Calculated properties

Calculations on an H atom (of a hydroxyl; nearest O at 0.983 and 1.71 Å; its O has Zn at 1.97 Å (which has 4 O), Zn at 2.15 Å (5 O), Ga at 2.18 Å (6 O)) at interstitial H (charge -1; as a hydroxyl; nearest metals Zn at 2.5 Å, Ga at 2.6 Å, Ga at 2.6 Å, Zn at 2.7 Å and In at 3.0 Å) in amorphous form of InGaZnO4 with r2SCAN meta-GGA (remark: such values missed their lab check, which had only other elements; a learned potential made the glass; it may ionize in a larger cell; metals trap two of the electrons, and in HSE06 such forms are almost never as stable as charge +1; includes a lasting rearrangement of the glass) yield a ²H QCC (C_Q) of 0.230 MHz and an EFG tensor asymmetry of 0.02. With r2SCAN meta-GGA, we obtain for an H atom (neighbours Ga at 1.55 Å (which has 3 O); nearest O at 2.72 and 2.84 Å) at an O vacancy holding one H (charge +1; as H on metal; the missing O was bonded to 3 Ga; nearest metals Ga at 1.7 Å, Ga at 2.7 Å, Zn at 3.2 Å, Ga at 3.3 Å and Zn at 3.5 Å) in a-In–Ga–Zn–O with cation ratio In:Ga:Zn = 1:2:1 (remark: such values missed their lab check, which had only other elements; a learned potential made the glass) a ²H QCC (C_Q) of 0.077 MHz and an EFG tensor asymmetry of 0.04. Calculations on an H atom (neighbours Ga at 1.64 Å (which has 3 O), Zn at 1.68 Å (3 O); nearest O at 2.62 and 2.64 Å) at an O vacancy holding two H (charge +2; as one H on metal and a hydroxyl; the missing O was bonded to 1 In, 1 Ga and 1 Zn; nearest metals Zn at 1.7 Å, Ga at 2.0 Å, In at 2.8 Å, Zn at 3.3 Å and Zn at 3.3 Å) in a-In–Ga–Zn–O with cation ratio In:Ga:Zn = 5:1:6 with r2SCAN meta-GGA (remark: such values missed their lab check, which had only other elements; a learned potential made the glass) yield a ²H QCC (C_Q) of 0.085 MHz and an EFG tensor asymmetry of 0.24. Calculations on an H atom (of a hydroxyl; nearest O at 1.023 and 1.51 Å; its O has Zn at 1.94 Å (which has 4 O), In at 2.13 Å (4 O)) at interstitial H (charge -1; as a hydroxyl; nearest metals Zn at 2.5 Å, Ga at 2.6 Å, Zn at 2.6 Å, Zn at 2.6 Å and In at 2.7 Å) in amorphous In-Ga-Zn oxide (In:Ga:Zn = 3:1:2) with r2SCAN meta-GGA (remark: such values missed their lab check, which had only other elements; a learned potential made the glass; it may ionize in a larger cell; metals trap two of the electrons, and in HSE06 such forms are almost never as stable as charge +1; includes a lasting rearrangement of the glass) yield a ²H QCC (C_Q) of 0.144 MHz and an EFG tensor asymmetry of 0.13. Calculations on an H atom (neighbours Zn at 1.66 Å (which has 4 O), Ga at 1.70 Å (4 O); nearest O at 2.38 and 2.48 Å) at interstitial H (charge -1; as H on metal; nearest metals Zn at 1.7 Å, Ga at 1.7 Å, Zn at 2.8 Å, Zn at 2.9 Å and Ga at 3.1 Å) in amorphous In-Ga-Zn oxide (In:Ga:Zn = 5:1:3) with HSE06 on r2SCAN geometries (remark: such values missed their lab check, which had only other elements; a learned potential made the glass; usually not the lowest form at this charge; includes a lasting rearrangement of the glass) yield a ²H QCC (C_Q) of 0.074 MHz and an EFG tensor asymmetry of 0.34.